## monoclinic HfO<sub>2</sub>, N at an interstitial site, total magnetization (μB): 0 for q = +3, 1 for q = +2
DD-r2SCAN results
remark: the host also self-traps holes; such barriers missed their lab check, and real ones can be far lower
classical hole trapping barrier from configuration-coordinate potential energy curves, defect charge +2 before capture: 0.00 eV
activation barrier for capture of a hole at charge +2, Marcus model: 0.01 eV